{"formula": "SrPd3Be2", "sg": "P6/mmm", "xc": "DFT-r2SCAN", "mean Sr Bader volume [Å^3]": 17.4, "mean Pd Bader volume [Å^3]": 23.4, "mean Be Bader volume [Å^3]": 3.2}
{"formula": "ZnMnSb", "sg": "No. 11", "xc": "DFT-r2SCAN", "d ln μ/d ln V of the magnetic moment μ": 0.70, "bulk modulus B [GPa]": 55.0}